Simulation summary

When the reaction BH3(g) + H* → BH2* + H2(g) (exchange with a surface group; the two bonds swap partners) at a surface Si atom on hydrogen-passivated silicon (001) 2×1 surface with one buried C atom just under the reaction site (2.36 nm² cell) is calculated with ωB97M-V//r²SCAN+rVV10 with a CCSD(T) cluster correction (remark: not checked against measurements; a barrierless path may exist; a higher saddle may lie on the way; the saddle covers only a later part of the step; the saddle may be that of another motion), the E_act, measured from the start of the reaction coordinate is 0.22 eV, the transition state energy with respect to the isolated reactants is 0.00 eV and the barrier for the back reaction of the adsorbed products is 0.07 eV.
We ran RPBE//r²SCAN+rVV10 on the reaction BCl2* → BCl* + Cl* (decomposition of an adsorbed fragment; the group's Cl moves to a surface Si atom that is two bonds from its site, and its B atom bonds to a surface Ge atom that is two bonds from its site) at the two atoms of one dimer (Si-BCl2 and Si-Cl) on otherwise clean pseudomorphic Si0.5Ge0.5(001)-2×1 on Si (−2.0% in-plane strain) (2.36 nm² cell) (remark: r2SCAN+rVV10 missed its lab check on barriers; a state with two lone dangling bonds may have a lower, spin-polarized form; one random arrangement of the alloy) and found that its E_act, measured from the start of the reaction coordinate is 0.75 eV and its reverse activation barrier E_a(rev) is 0.41 eV.
When the etch step (*Ge)GeCl3 + *Ge-Cl → *Ge-*Ge + GeCl4(g), where the two that stay were already bonded before the step (GeCl4 leaving, with a neighbour's Cl; once the site has reacted with 2 HCl) on Ge(100) 2×1 with both atoms of every dimer bearing one Cl (1.28 nm² cell) is calculated with r²SCAN+rVV10 (remark: this method missed its lab check on barriers; includes the strain of a crowded layer), the E_a is 1.33 eV and the E_TS − E_products(ads) is 0.50 eV.
When the reaction O-H* + Mo(NtBu)2(NMe2)2 → O-Mo(NtBu)2(NMe2)* + HNMe2 (Mo(NtBu)2(NMe2)2 = bis(tert-butylimido)bis(dimethylamido)molybdenum) at a full inhibitor layer of bis(dimethylamino)dimethylsilane (bound by SiMe2(NMe2)2 + H* → SiC4H12N* + C2H7N; 1.8 per nm²) on amorphous Al2O3 with 7.2×10¹⁴ OH/cm² (1.11 nm² cell) is calculated with ωB97M-V//r²SCAN+rVV10 (remark: not checked against measurements; an unconfirmed saddle; crowded by its periodic images; one patch of a glass that a learned potential made; the slab has a lower form), the surface reaction barrier starting from the adsorbed state is 1.15 eV.
When the etch step (*Si)3SiF + MeOH(g) → (*Si)3Si(OCH3) + HF(g) (MeOH replacing F) on Si(111) with a single fluorine atom chemisorbed on each first-layer silicon atom (1.15 nm² cell) is calculated with HSE06-D3(BJ)//r²SCAN+rVV10 with a CCSD(T) cluster correction (remark: r2SCAN+rVV10 missed its lab check on barriers), the E_act (adsorbed reactants → TS) is 0.99 eV, the barrier height relative to the separated reactants is 0.69 eV, the transition-state energy relative to the adsorbed products is 0.76 eV and the overall energy barrier (largest increase from any state to a subsequent one, including desorption) is 0.99 eV.
When the reaction N-[C4H8O]* + Ru(EtCp)(dmpd) → N-Ru(EtCp)* + [C4H8O]dmpd* (Ru(EtCp)(dmpd) = (2,4-dimethylpentadienyl)(ethylcyclopentadienyl)ruthenium) at a full inhibitor layer of butanal (bound by butanal → C4H8O*; 0.9 per nm²) on amorphous Si3N4 with 4.3 NH2 and 4.3 NH per nm² (1.16 nm² cell) is calculated with HSE06-D3(BJ)//r²SCAN+rVV10 (remark: not checked against measurements; crowded by its periodic images; from a constrained structure, not a true saddle; its edge-sharing tetrahedra may be unusually reactive; one patch of a glass that a learned potential made; the slab has a lower form), the surface reaction barrier starting from the adsorbed state is 6.87 eV.
We ran rev-vdW-DF2 on r²SCAN+rVV10 geometries on the reaction Ti-O + H2O → Ti-OH + H-O of one molecule with one Ti-O bond in vitreous TiO2 (at one 2.02 Å bond picked as typical, with the attacked Ti bonded to 6 O, and the leaving O to 3 Ti at angles of 101° and 138° to the bond) (remark: barely checked against measurements; a learned potential made the glass; other bonds change too; probably about 0.2 eV too low, to judge by coupled cluster on molecules; the search is unsure in glasses with a metal; includes the molecule's move from another atom, where it may react more easily; the attacked bond doesn't fully break; a higher saddle may lie on the way) and found that its barrier height from the molecule's lowest-energy configuration adjacent to the bond is 0.48 eV.
We ran HSE06-D3(BJ)//r²SCAN+rVV10 on the reaction O-H* + Mo(NtBu)2(NMe2)2 → O-Mo(NtBu)(NHtBu)(NMe2)2* (Mo(NtBu)2(NMe2)2 = bis(tert-butylimido)bis(dimethylamido)molybdenum) on native copper oxide modeled as Cu2O(100) with 5.6 bridging OH nm⁻² (1.43 nm² cell) (remark: r2SCAN+rVV10 missed its lab check on barriers; a higher saddle may lie on the way; an unconfirmed saddle) and found that its surface reaction barrier starting from the adsorbed state is 1.01 eV and its TS energy relative to separated reactants is -0.44 eV.
We ran ωB97M-V//r²SCAN+rVV10 on the etch step (*O)SiF3 + CF2(g) → SiF3-CF2-*O (CF2 inserting into the Si-O back bond; once the site has reacted with 2 HF) on OH-covered amorphous SiO2 (4.1 nm⁻²) (at a site where one Si atom starts bonded to F at 1.56, F at 1.57, F at 1.57, O at 1.60 Å, 1.45 nm² cell) (remark: r2SCAN+rVV10 missed its lab check on barriers; one patch of a glass that a learned potential made; one site of one small amorphous model; the surface is metastable, as it has a lower form) and found that its E(TS) − E(adsorbed state) is 0.88 eV, its TS energy relative to separated reactants is 0.49 eV and its barrier height for the reverse reaction is 1.15 eV.
We ran r²SCAN+rVV10 on the etch step *NbOF + *F → NbOF2(g) (the Nb is an adatom, and takes F from the terrace) on Nb(110) with 7.3 F per nm² on its terrace (1.23 nm² cell) (remark: not checked against measurements) and found that its E_a is 0.89 eV and its E_TS − E_products(ads) is 0.35 eV.
We ran RPBE//r²SCAN+rVV10 on the reaction AsH3(g) + CH3* → AsH2* + CH4(g) (exchange with a surface group; the molecule's H atom bonds to the surface group's C atom, and the rest of the molecule stays on the surface) at a surface Ga atom on GaAs (110) surface, otherwise clean (a neighbouring As bears H, 1.35 nm² cell) (remark: not checked against measurements; the barrier may be largely the molecule's release from another site) and found that its barrier height referenced to the adsorbed state is 1.71 eV, its transition state energy with respect to the isolated reactants is 1.65 eV and its barrier for the back reaction of the adsorbed products is 2.03 eV.
When the reaction N-AlMe(OiPr)* + H → N-Al(OiPr)* + CH4 (ligand's removal by a hydrogen atom; following N-H* + AlMe2(OiPr) → N-AlMe(OiPr)* + CH4; the grafted Al is bonded to one N and one NH2 of the surface) on AlN(10-10) surface with every top-layer Al capped by one NH2 and every top-layer N capped by one H (0.93 nm² cell) is calculated with r²SCAN+rVV10 (remark: not checked against measurements), the barrier height referenced to the adsorbed state is 0.90 eV, the transition state energy with respect to the isolated reactants is 0.64 eV and the barrier for the back reaction of the adsorbed products is 2.08 eV.